cubic Ir<sub>7</sub>Ti (space group Fm-3m, #225) (+2% biaxial strain parallel to (001), zero out-of-plane strain) was studied in r2SCAN (remark: without LO-TO splitting), where its highest phonon wavenumber at q = 0 (without LO–TO splitting) equals 192 cm-1.

Within HSE06, Sc2Pd4ZnGa (space group P4/mmm) is found to have an electronic DOS in a window of about ±0.2 eV centered on the Fermi energy of 0.449 states/eV per atom.

BeZnTe2 (space group P3m1) was studied in PBEsol (remark: without LO-TO splitting), where its highest phonon wavenumber at q = 0 (without LO–TO splitting) equals 465 cm-1.

hexagonal Mg<sub>3</sub>BaSe<sub>4</sub> (space group P6<sub>3</sub>/mmc, #194) was studied in HSE06, where its V/N equals 23.7 Å3/atom.

Within MACE-MPA-0 (machine-learned potential), BaSrCd2O2S2 (space group P3m1) is found to have a V/N of 23.4 Å3/atom.

kesterite copper cadmium germanium sulfide was studied in PBEsol+D3, where its ΔH<sub>f</sub> equals -0.51 eV per atom.

monoclinic POFCl<sub>2</sub> (space group P2<sub>1</sub>/c, #14) (at a pressure of 6 GPa) was studied in rVV10 (remark: without LO-TO splitting), where its highest phonon wavenumber at q = 0 (without LO–TO splitting) equals 1267 cm-1.

PdTe2 (space group P-3m1) (-0.75% uniaxial strain along [0001]) was studied in PBEsol (remark: without LO-TO splitting), where its highest phonon wavenumber at q = 0 (without LO–TO splitting) equals 185 cm-1.

Within r2SCAN, rhombohedral BiTi<sub>2</sub>NaO<sub>6</sub> (space group R3, #146) is found to have a max. Γ phonon freq. (computed cell) of 816.5 cm-1.

Within r2SCAN, orthorhombic ordered AlP<sub>0.4</sub>As<sub>0.4</sub>Sb<sub>0.2</sub> (space group Imm2, #44) is found to have a m<sub>h</sub>* (harmonic average over directions) of 0.336 mₑ.

V6MoW3 (space group Amm2) (on the lattice of Nb6MoW3) was studied in SG4, where its theoretical E<sub>gap</sub> equals 0.00 eV.

Within vdW-DF3-opt1, Al3PAs2 (space group I-4m2) (at 1 GPa) is found to have a V/N of 21.8 Å3/atom.